Calculated properties

Nb4N3 (niobium nitride) in I4/mmm, boron trapped by the niobium vacancy, lowest-energy Nb site, B coordinated by 5 Nb; DFT-r2SCAN (remark: not checked against measurements; a site further from the vacancy may bind it more); binding energy of interstitial B to the vacancy (positive if they attract, without zero-point energy): 0.09 eV; binding energy of interstitial B to the vacancy (positive if they attract, with zero-point energy): 0.10 eV
VC (vanadium carbide) in Fm-3m, boron trapped by the carbon vacancy, B coordinated by 6 V; PBEsol on rescaled r2SCAN geometries (remark: not checked against measurements; run without spin, though r2SCAN would give the crystal moments); binding energy of interstitial B to the vacancy (positive if they attract, without zero-point energy): 0.84 eV; binding energy of interstitial B to the vacancy (positive if they attract, with zero-point energy from r2SCAN): 0.85 eV
IrO2 (iridium oxide) in P4_2/mnm, boron trapped by the iridium vacancy, B coordinated by 3 O; r2SCAN+rVV10 on rescaled r2SCAN geometries (remark: not checked against measurements); binding energy of interstitial B to the vacancy (positive if they attract, without zero-point energy): 4.91 eV; binding energy of interstitial B to the vacancy (positive if they attract, with zero-point energy from r2SCAN): 4.91 eV
Mo2C (dimolybdenum carbide) in Pbcn, boron trapped by the molybdenum vacancy, B with 1 C and 4 Mo neighbors; RPBE on rescaled r2SCAN geometries (remark: not checked against measurements); binding energy of interstitial B to the vacancy (positive if they attract, without zero-point energy): 0.78 eV; binding energy of interstitial B to the vacancy (positive if they attract, with zero-point energy from r2SCAN): 0.80 eV
HfC in Fm-3m, B trapped at a vacancy of C, B next to 6 Hf; r2SCAN+rVV10 on rescaled r2SCAN geometries (remark: not checked against measurements); binding energy of interstitial B to the vacancy (positive if they attract, without zero-point energy): 3.03 eV; binding energy of interstitial B to the vacancy (positive if they attract, with zero-point energy from r2SCAN): 3.04 eV
VSi2 (vanadium disilicide) in P6_222, boron trapped by the vanadium vacancy, B with 4 Si and 3 V neighbors; PBEsol on rescaled r2SCAN geometries (remark: not checked against measurements); binding energy of interstitial B to the vacancy (positive if they attract, without zero-point energy): 0.35 eV; binding energy of interstitial B to the vacancy (positive if they attract, with zero-point energy from r2SCAN): 0.35 eV
Ti2N (dititanium nitride) in P4_2/mnm, boron trapped by the nitrogen vacancy, B coordinated by 6 Ti; RPBE on rescaled r2SCAN geometries (remark: not checked against measurements); binding energy of interstitial B to the vacancy (positive if they attract, without zero-point energy): 1.85 eV; binding energy of interstitial B to the vacancy (positive if they attract, with zero-point energy from r2SCAN): 1.85 eV